First-principles data

W3Mo (space group Fm-3m) by PBEsol+SOC => resistivity temperature coefficient α at 300 K 0.37 % per K, electrical resistivity at 77 K 0.83 uOhm cm, 300 K resistivity of a 8 nm line along the most conductive of the three axes 18 uOhm cm, current-weighted average electron MFP ⟨ℓ⟩ at 300 K 15 nm, Drude scattering time τ at 300 K 16 fs, κ$_{el}$ at 300 K from the Wiedemann–Franz relation 110 W/(m·K)
PrPtSn (space group #62) by r2SCAN => resistivity temperature coefficient α at 300 K 0.34 % per K, electrical resistivity at 77 K 11 uOhm cm, 300 K resistivity of a 8 nm line along the most conductive of the three axes 46 uOhm cm, current-weighted average electron MFP ⟨ℓ⟩ at 300 K 4.5 nm, Drude scattering time τ at 300 K 7.9 fs, κ$_{el}$ at 300 K from the Wiedemann–Franz relation 14 W/(m·K)
NiPd$_{2}$Zn$_{3}$ (space group #123) by r2SCAN => resistivity temperature coefficient α at 300 K 0.35 % per K, electrical resistivity at 77 K 1.0 uOhm cm, 300 K resistivity of a 8 nm line along the most conductive of the three axes 16 uOhm cm, current-weighted average electron MFP ⟨ℓ⟩ at 300 K 22 nm, Drude scattering time τ at 300 K 20 fs, κ$_{el}$ at 300 K from the Wiedemann–Franz relation 120 W/(m·K)
SrNiSn$_{3}$ (space group #107) by PBEsol+SOC => resistivity temperature coefficient α at 300 K 0.35 % per K, electrical resistivity at 77 K 4.1 uOhm cm, 300 K resistivity of a 8 nm line along the most conductive of the three axes 40 uOhm cm, current-weighted average electron MFP ⟨ℓ⟩ at 300 K 10 nm, Drude scattering time τ at 300 K 14 fs, κ$_{el}$ at 300 K from the Wiedemann–Franz relation 35 W/(m·K)
Y$_{5}$GaSe$_{4}$ (space group #87) by r2SCAN => resistivity temperature coefficient α at 300 K 0.36 % per K, electrical resistivity at 77 K 4.5 uOhm cm, 300 K resistivity of a 8 nm line along the most conductive of the three axes 40 uOhm cm, current-weighted average electron MFP ⟨ℓ⟩ at 300 K 8.3 nm, Drude scattering time τ at 300 K 12 fs, κ$_{el}$ at 300 K from the Wiedemann–Franz relation 26 W/(m·K)
orthorhombic SrNbO$_{3}$ by r2SCAN => resistivity temperature coefficient α at 300 K 0.49 % per K, electrical resistivity at 77 K 0.72 uOhm cm, 300 K resistivity of a 8 nm line along the most conductive of the three axes 21 uOhm cm, current-weighted average electron MFP ⟨ℓ⟩ at 300 K 14 nm, Drude scattering time τ at 300 K 21 fs, κ$_{el}$ at 300 K from the Wiedemann–Franz relation 67 W/(m·K)
Heusler YAu$_{2}$In (space group #225) by r2SCAN => resistivity temperature coefficient α at 300 K 0.34 % per K, electrical resistivity at 77 K 4.8 uOhm cm, 300 K resistivity of a 8 nm line along the most conductive of the three axes 33 uOhm cm, current-weighted average electron MFP ⟨ℓ⟩ at 300 K 5.9 nm, Drude scattering time τ at 300 K 5.7 fs, κ$_{el}$ at 300 K from the Wiedemann–Franz relation 35 W/(m·K)
MgTiRh (space group #129) by r2SCAN => resistivity temperature coefficient α at 300 K 0.39 % per K, electrical resistivity at 77 K 2.9 uOhm cm, 300 K resistivity of a 8 nm line along the most conductive of the three axes 35 uOhm cm, current-weighted average electron MFP ⟨ℓ⟩ at 300 K 8.2 nm, Drude scattering time τ at 300 K 17 fs, κ$_{el}$ at 300 K from the Wiedemann–Franz relation 28 W/(m·K)
Nd2Ni7P4 (space group Pmn21) by PBEsol => resistivity temperature coefficient α at 300 K 0.38 % per K, electrical resistivity at 77 K 12 uOhm cm, 300 K resistivity of a 8 nm line along the most conductive of the three axes 92 uOhm cm, current-weighted average electron MFP ⟨ℓ⟩ at 300 K 3.1 nm, Drude scattering time τ at 300 K 13 fs, κ$_{el}$ at 300 K from the Wiedemann–Franz relation 7.9 W/(m·K)
Co$_{2}$Al$_{2}$Si (space group #164) by r2SCAN => resistivity temperature coefficient α at 300 K 0.40 % per K, electrical resistivity at 77 K 1.0 uOhm cm, 300 K resistivity of a 8 nm line along the most conductive of the three axes 20 uOhm cm, current-weighted average electron MFP ⟨ℓ⟩ at 300 K 9.3 nm, Drude scattering time τ at 300 K 16 fs, κ$_{el}$ at 300 K from the Wiedemann–Franz relation 62 W/(m·K)
C40 TiSi2 (space group P6222) by r2SCAN => resistivity temperature coefficient α at 300 K 0.42 % per K, electrical resistivity at 77 K 0.87 uOhm cm, 300 K resistivity of a 8 nm line along the most conductive of the three axes 24 uOhm cm, current-weighted average electron MFP ⟨ℓ⟩ at 300 K 9.7 nm, Drude scattering time τ at 300 K 14 fs, κ$_{el}$ at 300 K from the Wiedemann–Franz relation 54 W/(m·K)
SrZn2 (space group Imma) by r2SCAN => resistivity temperature coefficient α at 300 K 0.34 % per K, electrical resistivity at 77 K 9.8 uOhm cm, 300 K resistivity of a 8 nm line along the most conductive of the three axes 68 uOhm cm, current-weighted average electron MFP ⟨ℓ⟩ at 300 K 5.1 nm, Drude scattering time τ at 300 K 7.5 fs, κ$_{el}$ at 300 K from the Wiedemann–Franz relation 16 W/(m·K)
YB$_{4}$ (yttrium tetraboride) (space group #127) by r2SCAN => resistivity temperature coefficient α at 300 K 0.48 % per K, electrical resistivity at 77 K 1.6 uOhm cm, 300 K resistivity of a 8 nm line along the most conductive of the three axes 34 uOhm cm, current-weighted average electron MFP ⟨ℓ⟩ at 300 K 19 nm, Drude scattering time τ at 300 K 23 fs, κ$_{el}$ at 300 K from the Wiedemann–Franz relation 39 W/(m·K)
SrMgIn$_{3}$ (space group #119) by r2SCAN => resistivity temperature coefficient α at 300 K 0.34 % per K, electrical resistivity at 77 K 4.0 uOhm cm, 300 K resistivity of a 8 nm line along the most conductive of the three axes 37 uOhm cm, current-weighted average electron MFP ⟨ℓ⟩ at 300 K 14 nm, Drude scattering time τ at 300 K 14 fs, κ$_{el}$ at 300 K from the Wiedemann–Franz relation 39 W/(m·K)
TaGe (space group #198) by r2SCAN => resistivity temperature coefficient α at 300 K 0.36 % per K, electrical resistivity at 77 K 3.3 uOhm cm, 300 K resistivity of a 8 nm line along the most conductive of the three axes 43 uOhm cm, current-weighted average electron MFP ⟨ℓ⟩ at 300 K 8.4 nm, Drude scattering time τ at 300 K 13 fs, κ$_{el}$ at 300 K from the Wiedemann–Franz relation 36 W/(m·K)
Sc2Mg2Ag (space group I4/mmm) by r2SCAN => resistivity temperature coefficient α at 300 K 0.35 % per K, electrical resistivity at 77 K 6.2 uOhm cm, 300 K resistivity of a 8 nm line along the most conductive of the three axes 36 uOhm cm, current-weighted average electron MFP ⟨ℓ⟩ at 300 K 5.2 nm, Drude scattering time τ at 300 K 9.5 fs, κ$_{el}$ at 300 K from the Wiedemann–Franz relation 24 W/(m·K)
Pt$_{2}$In$_{3}$ (space group #164) by PBEsol+SOC => resistivity temperature coefficient α at 300 K 0.34 % per K, electrical resistivity at 77 K 2.2 uOhm cm, 300 K resistivity of a 8 nm line along the most conductive of the three axes 25 uOhm cm, current-weighted average electron MFP ⟨ℓ⟩ at 300 K 18 nm, Drude scattering time τ at 300 K 18 fs, κ$_{el}$ at 300 K from the Wiedemann–Franz relation 69 W/(m·K)
Ba$_{3}$Nb$_{2}$O$_{7}$ (space group #139) by r2SCAN => resistivity temperature coefficient α at 300 K 0.47 % per K, electrical resistivity at 77 K 1.4 uOhm cm, 300 K resistivity of a 8 nm line along the most conductive of the three axes 24 uOhm cm, current-weighted average electron MFP ⟨ℓ⟩ at 300 K 12 nm, Drude scattering time τ at 300 K 22 fs, κ$_{el}$ at 300 K from the Wiedemann–Franz relation 36 W/(m·K)
Ca$_{4}$PtGa$_{3}$ (space group #25) by r2SCAN => resistivity temperature coefficient α at 300 K 0.35 % per K, electrical resistivity at 77 K 8.9 uOhm cm, 300 K resistivity of a 8 nm line along the most conductive of the three axes 39 uOhm cm, current-weighted average electron MFP ⟨ℓ⟩ at 300 K 5.1 nm, Drude scattering time τ at 300 K 9.2 fs, κ$_{el}$ at 300 K from the Wiedemann–Franz relation 16 W/(m·K)
CaZnSn (space group #186) by PBEsol+SOC => resistivity temperature coefficient α at 300 K 0.35 % per K, electrical resistivity at 77 K 4.9 uOhm cm, current-weighted average electron MFP ⟨ℓ⟩ at 300 K 26 nm, Drude scattering time τ at 300 K 38 fs, κ$_{el}$ at 300 K from the Wiedemann–Franz relation 27 W/(m·K), free-carrier plasma frequency 2.2 eV
Nb3Te (space group Pm-3n) by r2SCAN => resistivity temperature coefficient α at 300 K 0.37 % per K, electrical resistivity at 77 K 4.9 uOhm cm, 300 K resistivity of a 8 nm line along the most conductive of the three axes 51 uOhm cm, current-weighted average electron MFP ⟨ℓ⟩ at 300 K 4.0 nm, Drude scattering time τ at 300 K 6.8 fs, κ$_{el}$ at 300 K from the Wiedemann–Franz relation 22 W/(m·K)
Y$_{3}$Pd$_{20}$P$_{6}$ (space group #225) by r2SCAN => resistivity temperature coefficient α at 300 K 0.36 % per K, electrical resistivity at 77 K 13 uOhm cm, 300 K resistivity of a 8 nm line along the most conductive of the three axes 93 uOhm cm, current-weighted average electron MFP ⟨ℓ⟩ at 300 K 3.3 nm, Drude scattering time τ at 300 K 8.5 fs, κ$_{el}$ at 300 K from the Wiedemann–Franz relation 11 W/(m·K)
NiAsSe (space group #198) by r2SCAN => resistivity temperature coefficient α at 300 K 0.37 % per K, electrical resistivity at 77 K 3.1 uOhm cm, 300 K resistivity of a 8 nm line along the most conductive of the three axes 49 uOhm cm, current-weighted average electron MFP ⟨ℓ⟩ at 300 K 8.1 nm, Drude scattering time τ at 300 K 17 fs, κ$_{el}$ at 300 K from the Wiedemann–Franz relation 32 W/(m·K)
YSn2 (space group Cmcm) by r2SCAN => resistivity temperature coefficient α at 300 K 0.35 % per K, electrical resistivity at 77 K 4.1 uOhm cm, 300 K resistivity of a 8 nm line along the most conductive of the three axes 29 uOhm cm, current-weighted average electron MFP ⟨ℓ⟩ at 300 K 8.3 nm, Drude scattering time τ at 300 K 9.3 fs, κ$_{el}$ at 300 K from the Wiedemann–Franz relation 35 W/(m·K)